B4 zinc monoxide, Mo-for-Zn substitution, charge +2, spin 1, about C3v symmetry, nucleus: Zn with 4 O at 1.96 to 2.03 Å, 3.45 Å from the atom with the most spin, mean of 3 alike by r2SCAN on HSE06 geometries -> ⁶⁷Zn quadrupolar coupling constant C<sub>Q</sub> 7.53 MHz, ∫(ρ↑ − ρ↓) dV over the atom's Voronoi cell 0.006 electrons